Simulation summary

GGA-PBEsol gives a neutral cadmium monovacancy (VCd) (site 4 of 4) in MgCd4Hg3S8 (P3m1, no. 156) (48-atom supercell, elemental reference states) a defect formation energy of 4.00 eV.
HSE gives a neutral Se-on-Te antisite (site 1 of 3) in a sheet of InGa5Te3Se3 (36-atom cell, from the pure elements) (remark: doubtful: it includes the strain energy of another functional's geometry) a defect formation energy of -0.47 eV.
GGA-PBEsol predicts that a neutral niobium antisite on the bismuth site (NbBi) in BiNbO4 (I4_1/a, no. 88) (24-atom supercell, elemental reference states) has a defect formation energy of -0.66 eV.
GGA-PBEsol predicts that a neutral nitrogen monovacancy (VN) (site 3 of 3) in Ga2Al2N3P (R3m, no. 160) (32-atom supercell, elemental reference states) has a defect formation energy of 3.53 eV.
r²SCAN gives neutral interstitial nickel (Ni(i)) in fcc Ni (27-atom supercell, elemental reference states) (remark: doubtful: two programs disagree under PBEsol) a defect formation energy of 5.91 eV.
MACE-MPA-0 (machine-learned potential) predicts that a neutral iridium antisite on the tin site (IrSn) in TiMnIrSn (F-43m, no. 216) (32-atom supercell, elemental reference states) has a defect formation energy of 0.17 eV.
HSE gives a neutral titanium monovacancy (VTi) in TiW2 (I4/mmm, no. 139) (W-rich environment, 27 atoms per supercell) (remark: doubtful: it includes the strain energy of another functional's geometry) a defect formation energy of 4.75 eV.
rMS-RPBEl predicts that a neutral aluminum monovacancy (VAl) in TiAlN2 (I-42d, no. 122) (32-atom supercell, elemental reference states) (remark: doubtful: it includes the strain energy of another functional's geometry) has a defect formation energy of 1.73 eV.